Computed values

When a surface Ni atom (bonded to 4 Si, and to Cl of the adsorbate; 0.2 Å above the adsorbate-free surface's top heavy atom; one of 2 alike) beside reacted MoOCl4 (split into Cl3MoO (on Ni and Si) and Cl (on Si)) on clean NiSi(010) (Pnma setting, b the shortest axis) (surface coverage 0.89 nm⁻²) is calculated with r²SCAN ΔSCF on r²SCAN+rVV10 geometries (remark: its lab check passed, but had no case like this; the thin slab distorts; the surface is metastable, as it has a lower form; its calibration, in a metal, may not carry over; other products may be lower), the Ni 2p3/2 core-electron binding energy (CEBE) from E_F on a scale anchored to one measured line is 852.83 eV.
We ran PBEsol ΔSCF on r²SCAN+rVV10 geometries on a surface Ni atom (bonded to 6 Al and 4 Ni, and to C of the adsorbate; level with the adsorbate-free surface's top heavy atom) beside reacted COS (split into CO (on Ni) and S (on Al and Ni)) on NiAl(110) (clean surface) (surface coverage 1.08 nm⁻²) (remark: its lab check passed, but had no case like this; other products may be lower) and found that its Ni 2p3/2 core-electron binding energy (CEBE) from E_F on a scale anchored to one measured line is 853.70 eV and its E_B(Ni 2p3/2) − E_B(substrate Ni 2p3/2) is 0.83 eV.